Calculated properties

Sr2Y2Se5 (space group Pnma) was studied in r²SCAN+rVV10, where its magnetic moment equals 0.00 μB/atom.
TiTa2FeCoGeC3 (space group P4mm) was studied in r²SCAN (remark: the magnetic order is undecided), where its maximum local magnetic moment equals 1.92 Bohr magnetons, its saturation magnetic polarisation Js equals 0.11 T, its magnitude of the spin polarization at the Fermi level equals 19 % and its energy advantage of parallel spin alignment over the best alternative arrangement equals -7 meV per magnetic atom.
Co1 Ge1 Y1 (space group Pnma) was studied in GGA-PBEsol, where its elastic shear modulus equals 60 GPa and its Young's modulus (Y) equals 155 GPa.
Within r²SCAN, InWO (space group R-3m) is found to have a V/N of 16.5 Å^3/atom.